r²SCAN run on BaSrMn2O5 [P4/mmm] (remark: not the ground state) finished: density of states within about 0.4 eV of the Fermi level = 0.181 states/eV per atom, spin polarisation near the Fermi level = 98.83 %, largest spin moment on one atom = 3.466 μB
r²SCAN+SOC run on Zr3MoRh2 [P-3m1], substitutional Pd impurity at the Rh site (PdRh) (site 1 of 3), sublattice concentration 1/12 finished: density of states within about 0.4 eV of the Fermi level = 0.553 states/eV per atom
rev-vdW-DF2 run on AlNbCN [P3m1] finished: density of states within about 0.4 eV of the Fermi level = 0.171 states/eV per atom
TM run on V2Ru3Ir3 [P-6m2] finished: density of states within about 0.4 eV of the Fermi level = 1.050 states/eV per atom
optB88-vdW run on SrPt4Ga2 [P4_2/mnm] finished: density of states within about 0.4 eV of the Fermi level = 0.379 states/eV per atom
vdW-DF-C09 run on W2Mo [C2/m], substitutional Ta impurity at the W site (TaW) (next to 6 Mo and 2 W), sublattice concentration 1/16 finished: density of states within about 0.4 eV of the Fermi level = 0.499 states/eV per atom
r²SCAN+rVV10+SOC run on 4Hc-tantalum(IV) selenide [P6_3mc] finished: density of states within about 0.4 eV of the Fermi level = 0.610 states/eV per atom
r²SCAN run on Ta3Ru [P4/mmm], substitutional Ag impurity at the Ru site (AgRu), sublattice concentration 1/8 finished: density of states within about 0.4 eV of the Fermi level = 0.551 states/eV per atom
LAK run on NbMoCr2N2 [P4mm], neutral missing N atom (VN) (next to 1 Cr, 4 Mo and 1 Nb), 24-atom simulation cell finished: density of states within about 0.4 eV of the Fermi level = 0.432 states/eV per atom
r²SCAN run on La3Pt4 [R-3], substitutional Ca impurity at the La site (CaLa), sublattice concentration 1/12 finished: density of states within about 0.4 eV of the Fermi level = 0.416 states/eV per atom
PBEsol run on VPd9Sn2 [P4/mmm] finished: density of states within about 0.4 eV of the Fermi level = 0.554 states/eV per atom, spin polarisation near the Fermi level = 38.37 %, largest spin moment on one atom = 0.967 μB
HSE06 run on Mg5Ag5Zn2 [C2/m], neutral Mg vacancy (site 2 of 3), 36-atom cell finished: density of states within about 0.4 eV of the Fermi level = 0.271 states/eV per atom
HSE06 run on LaCoC [P4_2/mmc], neutral missing Co atom (VCo), 24-atom simulation cell finished: density of states within about 0.4 eV of the Fermi level = 0.321 states/eV per atom
WC run on LaSnBi2 [P4/mmm], neutral Sn self-interstitial (Sn_i), 32-atom simulation cell finished: density of states within about 0.4 eV of the Fermi level = 0.522 states/eV per atom
r²SCAN run on PdNi2Ge4 [R-3m], neutral missing Ge atom (VGe) (6-fold site), 28-atom simulation cell finished: density of states within about 0.4 eV of the Fermi level = 0.359 states/eV per atom
TPSS run on ZrTi3N4 [Cmmm] finished: density of states within about 0.4 eV of the Fermi level = 0.420 states/eV per atom